Formula & Symmetry & Case & Method & Remark & Electron affinity [eV] \\
\hline
Ge1 In1 Sb1 Te4 & R3m & ultrathin sheet, 1 layer & rev-vdW-DF2 & doubtful & 5.08 \\
Bi1 In1 S1 & C2/m & ultrathin sheet, 5 layers & rVV10 & - & 4.51 \\
Ge1 O4 Ti1 & P2$_{1}$/c & (001)-oriented surface, 7.4 Å film & PBEsol+U & - & 4.23 \\
Na6MgSn2 & C2/m & (001) surface, 9.2 Å film & r2SCAN+SOC & - & 2.61 \\
Ga4 N1 P3 & P3m1 & (11-20)-oriented surface, 5.5 Å film & r²SCAN & - & 4.28 \\
Ge1 Si5 & P2$_{1}$/m & (010)-oriented surface, 7.7 Å film, hydrogen-capped & HSE03 & - & 3.33 \\
Al4 Cd1 S1 Sb4 & R3m & (11-20)-oriented surface, 6.5 Å film & HSE06 & - & 4.52 \\
Hg1 S1 Te4 Zn4 & R3m & (11-20)-oriented surface, 8.5 Å film & r2SCAN+rVV10 & - & 3.67 \\